First-principles data

stannite Cu2HgSnSe4 (I-42m), neutral Se interstitial, 32-atom cell | PBEsol | largest atomic shift in the host crystal: 1.359 angstrom
ordered AlTe0.5Se0.5, free-standing 2D crystal | PBE0@PBE | theoretical band gap E_g: 2.88 eV
copper antimony disulphide (#62) | HSEsol | theoretical band gap E_g: 1.44 eV; vs measured: band gap = 1.5 eV (approximate)
IrAgSi2 (#31) | PBEsol | mean density of states in a window of roughly ±0.4 eV centred on E_F: 0.346 states/eV per atom
Zn3SSeTe (Cm) | PBE | conduction-band effective mass: 0.10 m_e
KScBr4 (Cmmm), (010) surface, 21.2 Å film | PBEsol | conduction band minimum below the vacuum level: 4.18 eV
In2GaAsSb2 (Pmn21), neutral In-on-Ga antisite, 24-atom cell | LDA | theoretical E_gap (HOMO-LUMO): 0.000 eV
HfZrO4 (P-4m2), neutral Hf vacancy, 24-atom cell, from the pure elements | PBEsol | E_f: 16.76 eV
ScIrAs (#157) | PBEsol | cell parameter a: 6.476 angstrom | unit cell dimension c: 3.993 angstrom
SnCuO2 (#99), free-standing 2D crystal, 4 monolayers | PBE+D3(BJ) (remark: doubtful) | mean density of states in a window of roughly ±0.2 eV centred on E_F: 0.364 states/eV per atom
(100)-oriented InCu3O2 surface (#3), slab thickness = 13.7 Å | PBE+U (remark: doubtful: it includes the strain energy of another functional's geometry) | specific surface energy: 0.49 J/m2
TiSnGe4Si2O16 (#25) | SCAN (remark: doubtful: it includes the strain energy of another functional's geometry) | excess enthalpy over a mechanical mixture of Pmmn SnGe2SiO8 and Pmmn TiGe2SiO8: 2.811 meV/atom
LiSbTe2 (#113), Se dopant on a Te site (Se_Te), 1/16 substitution | PBEsol | cell parameter a: 7.281 angstrom | unit cell dimension c: 4.333 angstrom | average distance from the dopant site to its 5 nearest neighbors: 2.782 angstrom | per-atom volume change ΔV/V_0: -1.257 %
HfZrSi2O8 (I-4m2), neutral Hf-on-Si antisite (site 2 of 2), 36-atom cell, from the pure elements | LDA (remark: doubtful: it includes the strain energy of another functional's geometry) | E_f: 0.46 eV
beta-Ge3N4 (P63/m), (0001) surface, 6.2 Å film | HSE06@PBE | conduction band minimum below the vacuum level: 4.83 eV
Hf2SnTe6 (#164), In dopant on a Sn site (In_Sn), 1/4 substitution | PET-OMat-S (machine-learned potential) (remark: doubtful: it includes the strain energy of another functional's geometry) | substitutional energy: 0.10 eV